With PBEsol, we obtain for Zn5In2S8 (I-4m2, tetragonal) a polarization-averaged long-wavelength refractive index of 2.526.
Calculations on CsKAg2O4 (C2) with r2SCAN (remark: without LO-TO splitting) yield an ω_max(Γ) of 594 cm⁻¹.
With r2SCAN, we obtain for CsK4CuO2Se (P4/mmm) (-0.75% uniaxial strain along [001]) an elastic strain energy of 0.287 meV atom⁻¹ and a uniaxial stress (+ tensile, − compressive) of -0.428 GPa.
With r²SCAN+D3(BJ), we obtain for CsZn4P2As (P4/mmm, tetragonal) (in the unit cell of CsCd4P2As) a DOS near EF (about ±0.2 eV) of 0.135 states/eV per atom.
Calculations on ordered InP0.6As0.4 (C2, monoclinic) with PBEsol yield an enthalpy of formation of -0.2 eV per atom.
With PET-OMat-S (machine-learned potential), we obtain for thortveitite-type scandium disilicate ((100)-plane biaxial strain: -1.5%) an elastic strain energy of 4.083 meV atom⁻¹ and an average in-plane stress (tensile positive) of -3.703 GPa.
Calculations on TiNbRu6 (P4/mmm, tetragonal) with PET-MAD-S 1.6 (machine-learned potential) yield a polycrystalline shear modulus in the Voigt-Reuss-Hill approximation of 68.39 GPa, an E_Hill of 186.9 GPa, an elastic modulus C11 of 269.8 GPa, an elastic modulus C12 of 216.1 GPa, an elastic modulus C13 of 213.5 GPa and an elastic modulus C33 of 269.9 GPa.
Calculations on ScZn2Si (P4/mmm, tetragonal) with PBEsol yield an elastic modulus C13 of 51.05 GPa, an elastic modulus C33 of 168.7 GPa, an elastic modulus C44 of 73.38 GPa, a direction-averaged ωp of 5.809 eV, an intraband plasma frequency ωp (E ∥ ab) of 6.181 eV and an intraband plasma frequency ωp (E ∥ c) of 4.983 eV.
Calculations on Nb3B4 (Immm, orthorhombic) with PBEsol (remark: without LO-TO splitting) yield an ω_max(Γ) of 759 cm⁻¹.
Calculations on ordered Hf0.25Zr0.75O2 (I-42m, tetragonal) with HSE06 yield a calculated direct band gap of 5.882 eV.
Calculations on MnFeCoSn (Pmmm) (on the lattice of MnCoRuSn) with PBEsol+SOC yield a DOS near EF (about ±0.2 eV) of 1.288 states/eV per atom, a maximum site-projected spin moment of 3.002 μB and a max. abs. orbital moment on a single atom of 0.043 μB.
Calculations on Rb2PbSb2 (Ibam, orthorhombic) with PET-OMat-S (machine-learned potential) (remark: without LO-TO splitting) yield an ω_max(Γ) of 134 cm⁻¹.